DFT results

With DFT-PBEsol, we obtain for Pb2SnNb3O9 [Cmmm] (+1.12% shear strain between [100] and [001]) a DOS within ~0.4 eV of EF of 0.360 states/eV per atom, a strain energy of 0.077 meV/atom and a stress in shear of 0.195 GPa.
With PBEsol+D3, we obtain for KAuTeSe2 [C2/c] (remark: doubtful: the gap is so narrow that the bands may be inverted) an orientationally averaged effective hole mass (harmonic average) of 0.430 m_0.
With DFT-HSE06, we obtain for trigonal Mg2CdZnS4 [P3m1] a calculated Eg^dir of 3.035 eV and an orientationally averaged effective hole mass (harmonic average) of 0.684 m_0.
With DD-PBE0, we obtain for NaAlSe2 [I-42d] (+0.8% uniaxial strain along [110]) a calculated Eg^dir of 4.232 eV.
With DFT-PBEsol, we obtain for Pd5PbP [P4/mmm] (remark: doubtful: two programs disagree under PBEsol) a real refractive index (193 nm) of 1.457.
With vdW-DF-C09, we obtain for monoclinic NaLiInSbS4 [P2/m] a calculated bandgap of 0.8 eV.
With DFT-PBEsol, we obtain for tetragonal Ir5Ni [P4/mmm] a DOS within ~0.2 eV of EF of 1.050 states/eV per atom.
Calculations on Rb2Sn2AsBi [P3m1] with DFT-HSE06 yield a calculated bandgap of 0.3 eV.
With MACE-MPA-0 (machine-learned potential), we obtain for tetragonal UPt2In [I4/mmm] (+3% biaxial strain in (001), no Poisson relaxation) a strain energy of 28.36 meV/atom and a mean in-plane stress (negative in compression) of 6.979 GPa.
Calculations on triclinic C6H4F4I2N2 [P-1] with SevenNet-0+D3(BJ) (machine-learned potential) yield a formation energy per atom of -0.5 eV/atom.
With DFT-HSE06, we obtain for monoclinic Cr5NiTe8 [P2/m] (remark: doubtful) a magnetic moment of 1.0 μB per atom.
With DFT-r2SCAN, we obtain for trigonal Ba6Mo3O14 [P3] a DOS within ~0.4 eV of EF of 0.383 states/eV per atom, a near-EF spin polarization of 86.64 % and a maximum spin magnetic moment on a single atom of 0.672 Bohr magnetons.
With DFT-HSE06, we obtain for tetragonal Zr4NbC4 [I4/m] a DOS within ~0.2 eV of EF of 0.407 states/eV per atom, a VRH shear modulus G of 126.4 GPa, a modulus of elasticity (Hill average) of 314.5 GPa, an elastic stiffness c11 of 399.6 GPa, an elastic stiffness c12 of 74.91 GPa and an elastic stiffness c13 of 136.3 GPa.
Calculations on monoclinic Na2TlFeO4 [P2/m] with MACE-MPA-0 (machine-learned potential) yield an incompressibility of 91 GPa.
With HSE06+D3, we obtain for monoclinic LiH3NCl [P21] a calculated bandgap of 6.6 eV.
With DFT-PBEsol, we obtain for tetragonal Pt2NiPdGe2 [P-4m2] a calculated bandgap of 0.0 eV.
With WC, we obtain for monoclinic Al5N2Sb3 [Cm] (at the lattice parameters of Ga5N2Sb3) a DOS within ~0.2 eV of EF of 0.134 states/eV per atom.
Calculations on tetragonal OCl2 [I41/amd] (pressure: 0.5 GPa) with r2SCAN+D3(BJ) yield a cell volume per atom of 20 A^3/atom.
With AM05+U+SOC, we obtain for tetragonal Na5CoSeO2 [P4/mmm] a magnetic moment of 0.2 μB per atom.
With BEEF-vdW, we obtain for rhombohedral CuCr2SnO6 [R3] a DOS within ~0.2 eV of EF of 0.525 states/eV per atom, a near-EF spin polarization of 100 % and a maximum spin magnetic moment on a single atom of 2.785 Bohr magnetons.
Calculations on rhombohedral MgCo2BiO6 [R3] (-2% equibiaxial strain in (0001)) with DFT-r2SCAN yield a strain perpendicular to the (0001) plane of 2.300 %.
With DFT-PBEsol, we obtain for α-cristobalite SiO2 a static dielectric constant of 4. Experimentally, it has a static permittivity of 3.81 (cristobalite, ceramic, microwave frequency).
Calculations on PtAg15 [P-6m2] with DFT-PBEsol yield a cell volume per atom of 17 A^3/atom.
Calculations on monoclinic CuSb2Se6 [C2/m] with r2SCAN+rVV10 yield a mean bond length between the Sb site and its 7 nearest neighbours of 2.986 Å.
Calculations on tetragonal BaLaFeTaO6 [I-4] (-1.6% [100] uniaxial strain) with PBEsol+SOC yield a magnetic moment of 0.4 μB per atom.
Calculations on cubic Sc4SnTe3 [Pm-3m] with GAM yield a Poisson's ratio (Hill) of 0.305, a longitudinal wave speed cL in a polycrystal of 4.002 km s⁻¹, a S-wave velocity of the polycrystalline material of 2.119 km s⁻¹ and a Debye temperature ΘD from the average sound velocity of 237.5 K.
With DFT-PBEsol, we obtain for tetragonal Co2Ni3Al3 [P4/mmm] a softest optical mode frequency at q = 0 (negative if unstable) of 118.1 1/cm.
Calculations on trigonal SnSTe [P3m1] with r2SCAN+rVV10 yield a formation energy per atom of -0.3 eV/atom.
With rVV10, we obtain for C12H32N2Se9 [C2] a VRH shear modulus G of 3.03 GPa, a modulus of elasticity (Hill average) of 8.22 GPa and a Poisson's ratio (Hill) of 0.358.
Calculations on tetragonal Ta3Hf4 [I4/mmm] with MACE-MPA-0 (machine-learned potential) yield an elastic stiffness c44 of 47.24 GPa, a Poisson's ratio (Hill) of 0.391, a longitudinal wave speed cL in a polycrystal of 3.379 km s⁻¹, a S-wave velocity of the polycrystalline material of 1.431 km s⁻¹ and a Debye temperature ΘD from the average sound velocity of 176.0 K.
Calculations on rhombohedral Ag3NbS3Se [R3m] with DFT-HSE06 yield a calculated Eg^dir of 2.907 eV.
With DFT-PBEsol, we obtain for trigonal CuZnSi2O6 [P3m1] a cell volume per atom of 9 A^3/atom.